compound; system; functional; nearest-neighbour Li–Sb distance, charge state -2 [Å]; Li dopant offset from the lattice site at q = -2 [Å]
aluminum antimonide (AlSb); Li atom occupying an Al lattice site; DFT-HSE06; 2.59; 0.09